DFT results

With DD-PBE0 on HSE06 geometries, we obtain for Cu on In's site in bixbyite In2O3 (Ia-3) (charge 0, spin 1, on the In site with 6 O at a mean 2.18 Å, about S6 symmetry, nucleus: In with 6 O at 2.18 to 2.19 Å, 5.07 Å from the atom with the most spin, mean of 6 alike) (remark: the isotropic part lacks core polarization) an indium-115 isotropic HFC constant of -3.06 MHz and a b(¹¹⁵In) (A∥ = a + 2b) of 0.10 MHz.